formula & system & theory & remark & highest harmonic vibrational frequency of the defect atoms (host fixed) [cm-1] & q$_{Bader}$ of that O [e] \\
\hline
oxygen interstitial in low-density a-InGaZnO$_4$ with a density of 5.53 g cm⁻³ & charge -2, as an oxide ion, with O bonded to Zn at 1.87 Å, Zn at 1.93 Å, In at 2.11 Å & r2SCAN & a learned potential made the glass & 580 & -1.27 \\